Pt$_{3}$PdNi$_{4}$ (P4mm, tetragonal) was studied in hybrid DFT (HSE06) (remark: doubtful), where its ΔE$_{f}$ equals -0.3 eV per atom. Within HSE03, the (001) Ta$_{10}$W surface (C2/m, monoclinic) (6.2 Å thin film) (remark: doubtful: it includes the strain energy of another functional's geometry) is found to have a surface formation energy of 3.1 J/m2. The neutral Y self-interstitial in Mg$_{3}$Y$_{3}$PdAuCu (P3, trigonal) (relative to the pure elements, supercell of 27 atoms) was studied in r²SCAN+SOC (remark: doubtful: it includes the strain energy of another functional's geometry), where its formation energy E$_{f}$ equals 3.0 eV. Within DFT (PBEsol), a substitutional Br impurity at the Te site in CuSbTe (P2$_{1}$3, cubic) (1 in every 8 substituted) is found to have a N(E) within ~0.4 eV of E$_{F}$ of 0.493 states/eV per atom. The (10-10) surface of Y3PtAl3Si2 (P-62m) (5.9 Å film) was studied in DFT (r2SCAN), where its work function Φ equals 3.1 eV. the (100) SrBe$_{2}$N$_{2}$ surface (I4/mcm, tetragonal) (11.2 Å thin film) was studied in hybrid DFT (HSE06), where its computed minimum direct band gap equals 2.774 eV. Within SevenNet-0 (machine-learned potential), neutral interstitial H in Sn$_{2}$GeS$_{2}$Se$_{4}$ (P3m1, trigonal) (relative to the pure elements, supercell of 36 atoms) (remark: doubtful: it includes the strain energy of another functional's geometry) is found to have a formation energy E$_{f}$ of -0.2 eV. A neutral La vacancy (14-fold site) in La3Rh2 (R-3) (30-atom cell, Rh-rich) was studied in hybrid DFT (HSE06) (remark: doubtful: it includes the strain energy of another functional's geometry), where its formation energy E$_{f}$ equals -0.6 eV. Within rMS-RPBEl, the neutral Bi self-interstitial in Sc$_{6}$BiO$_{12}$ (R$\bar{3}$, rhombohedral) (supercell of 38 atoms) (remark: doubtful: the average over energy may be far from the value at the Fermi level itself, and can even change the other way) is found to have a N(E) within ~0.4 eV of E$_{F}$ of 0.072 states/eV per atom. A substitutional Sc impurity at the Bi site (6-fold site) in BiO$_{2}$ (P$\bar{1}$, triclinic) (1 in every 12 substituted) was studied in r²SCAN+D3(BJ), where its computed max. energy gap near E$_{F}$ equals 1.346 eV and its computed ε(lowest unoccupied) − ε(highest occupied) equals 0.000 eV. Experiment gives undoped BiO2 (monoclinic, C2/c) an optical gap of 2.0 eV (powder, UV-Vis diffuse reflectance). Within PET-MAD-S 1.6 (machine-learned potential), Cu3Au-type HfIr$_{3}$ is found to have a longitudinal sound velocity v$_{l}$ (polycrystalline) of 4.902 km/s, a transverse sound velocity v$_{t}$ of the polycrystalline aggregate of 2.969 km/s and a Debye temperature from elastic wave velocities of 393.0 K. Within hybrid DFT (HSE06), Cs$_{2}$KInBr$_{4}$ (I4/mmm, tetragonal) is found to have a computed E$_{g}$ of 3.7 eV.